Computed values

Formula & Symmetry & Case & Functional & Result \\
\hline
NiCoFe$_2$ & Cm, monoclinic & at 5 GPa & DFT (PBE) & longest Ni–X distance (X = first-shell neighbor) 2.567 Å; ΔV/V$_0$ -2.493 % \\
AlInO$_3$ & R32, rhombohedral & - & MACE-MPA-0 (machine-learned potential) & C$_{44}$ 79.94 GPa; Voigt-Reuss-Hill Poisson ratio ν$_{VRH}$ 0.299; v$_L$ (polycrystal) 7.199 km s⁻¹; polycrystalline transverse sound velocity 3.855 km s⁻¹; Debye temperature Θ$_D$ from the average sound velocity 579.1 K \\
Y$_2$CsCAs & P4mm, tetragonal & -0.5% biaxial strain in the (001) plane & DFT (PBE) & strain energy E$_s$ 0.679 meV/atom; direction-averaged in-plane stress σ$_{ip}$ (positive for tension) -0.480 GPa \\
L10 PtNi & P4/mmm, tetragonal & no spin & r2SCAN meta-GGA & relative energy E$_{rel}$ (FM-initialized state taken as zero) 134.4 meV per Ni atom \\